Calculated properties

| compound | space group | system | functional | remark | result |
|---|---|---|---|---|---|
| B1 MgO in which 2 Mg atoms are replaced by Al and 2 more by Li, in 16 formula units | - | lowest arrangement found, stress-free, space group P4/mmm, pseudocubic axes a ≤ b ≤ c, single domain at 0 K and fixed strain | r2SCAN+rVV10 with PBEsol's Born charges and ε∞ | this method missed its lab check; r2SCAN+rVV10 misses the rise in permittivity seen in real (Be,Mg)O films | mean static dielectric constant ε_0 12.5; ε_s along a 15.9; static permittivity in the b direction 10.8; c-axis static κ 10.8 |
| wurtzite ZnO | P63mc | P on O's site | DD-RSH-CAM | - | shortest P–O bond length, q = +7 1.53 angstrom; off-center displacement of P (charge state +7) 1.80 angstrom; shortest P–O bond length, q = +3 1.56 angstrom; off-center displacement of P (charge state +3) 2.31 angstrom |
| pristine Cu(100) | - | ordered monolayer of the phosphonic acid C11H26NO3P (R-PO(OH)2 → RPO3H* + ½ H2, R = 11-aminoundecyl), 4.51 molecules per nm², 2 per cell | rev-vdW-DF2 | this kind of calculation missed its lab check; such tilts were far too large | average cant angle of the tails, measured from the surface normal 38.5 deg |
| bare Pt(111) | - | N atom (in C6H18N3Si; bonded to 2 C and Si, and to Pt of the surface; one of 2 alike) of reacted SiH(NMe2)3 (split into C6H18N3Si (on Pt) and H (on Pt)), coverage 0.94 per nm² | r2SCAN on r2SCAN+rVV10 geometries | other products may be lower | ground-state Bader charge of N -1.37 e; N Bader charge (core-hole state, incl. hole charge) -1.27 e; core-hole-induced increase in the adsorbate's Bader electron count (overestimates CT) 0.68 |
| NbSi2 | P6222 | Li on Nb's site | RPBE on r2SCAN geometries | not checked against measurements | solution energy of Li relative to bulk Li and bulk Nb 2.41 eV |
| bixbyite In2O3 | Ia-3 | Ga on In's site next to Zn on In's site, charge -1, on the In site with 6 O at 2.18 Å and the In site with 6 O at 2.13 to 2.23 Å, atom: Ga with 6 O at 1.99 to 2.10 Å, part of the defect | r2SCAN meta-GGA | - | ground-state Bader charge of Ga 1.96 e |
| carbon | Fd-3m, No. 227 | gallium replacing carbon at the intrinsic stacking fault on the (111) plane, charge 0, with its carrier, as in a heavily doped crystal, relative to its site in the bulk | HSE06 on r2SCAN geometries (VASP) | not checked against measurements; the cell has little or no gap | relative energy of the site with local hexagonal stacking at a distance of 0.3 Å from the middle of the fault -0.664 eV; relative energy of the site with local hexagonal stacking at a distance of 1.8 Å from the middle of the fault -0.313 eV |
| reaction Al(N(CH3)2)(MeCp)* → Al(N(CH3)2)* + (MeCp)* on Al-terminated D023-ZrAl3(110) | - | - | RPBE//rev-vdW-DF2 | - | activation energy from the adsorbed reactant 0.57 eV |
| indium monophosphide | - | Os_In, net spin 0 μB at charge +1 and 1 μB at charge 0 | r2SCAN meta-GGA | this method missed its lab check | donor level (+1/0) above E_v 0.81 eV; donor level (+1/0) below E_c 0.22 eV |
| In-Ga-Zn oxide (amorphous, 1:2:1 metal atomic ratio) | - | O atom (bonded to 2 In and 2 Ga at 1.91 to 2.38 Å), defect-free, quenched sample 5 | r2SCAN with semicore states | such values missed their lab check; a learned potential made the glass | electric quadrupole coupling constant C_Q of the O-17 nucleus 3.94 MHz |
| In-Ga-Zn oxide (amorphous, 2:3:1 metal atomic ratio) | - | O atom (bonded to 1 In, 1 Ga and 1 Zn at 1.89 to 2.09 Å), defect-free, quenched sample 7 | r2SCAN with semicore states | such values missed their lab check; a learned potential made the glass | electric quadrupole coupling constant C_Q of the O-17 nucleus -3.96 MHz |
| transition state of the gas-phase ligand exchange SiH2I2 + Si(CH3)3(N(CH3)2) → SiH2IN(CH3)2 + SiI(CH3)3 | - | singlet path | ωB97X-D3(BJ) | - | interatomic distance R(Si-I) of the cleaving bond 2.80 angstrom; Mayer bond order of the breaking Si–I bond 0.52; interatomic distance R(Si-N) of the cleaving bond 2.07 angstrom; Mayer bond order of the breaking Si–N bond 0.60; Si···N separation in the nascent bond 1.84 angstrom; MBO of the forming Si–N bond 0.81 |